Computed values

the reaction Mo(PhEt)2(g) + 22 CH3CH(CH3)OH(g) → Mo(s) + 22 CH3C(CH3)O(g) + 16 CH4(g), PhEt: ethylbenzene | RPBE//rev-vdW-DF2 (remark: this method missed its lab check, putting depositions too far uphill) | reaction energy (electronic) -5.85 eV | ΔG_rxn (200 °C, each gas at 1 bar) -20.45 eV | ΔG_rxn (300 °C, each gas at 1 bar) -23.04 eV | ΔG_rxn (400 °C, each gas at 1 bar) -25.61 eV
reaction Ru(CH3)Cp(CO)2(g) + 14 O3(g) → Ru(s) + 8 CO2(g) + 4 H2(g) + 14 O2(g) | optB88-vdW//rev-vdW-DF2 (remark: this method missed its lab check, putting depositions too far uphill) | reaction energy (electronic) -47.81 eV | ΔG_rxn (200 °C, each gas at 1 bar) -55.14 eV | ΔG_rxn (300 °C, each gas at 1 bar) -56.59 eV | ΔG_rxn (400 °C, each gas at 1 bar) -58.01 eV
reaction Rh(acac)(cod)(g) + 23/4 HCHO(g) → Rh(s) + 27/4 CH2CO(g) + CO(g) + 17/4 CH4(g), acac: acetylacetonate, cod: 1,5-cyclooctadiene | rev-vdW-DF2 (remark: this method missed its lab check, putting depositions too far uphill) | reaction energy (electronic) 1.84 eV | ΔG_rxn (200 °C, each gas at 1 bar) -3.06 eV | ΔG_rxn (300 °C, each gas at 1 bar) -3.97 eV | ΔG_rxn (400 °C, each gas at 1 bar) -4.88 eV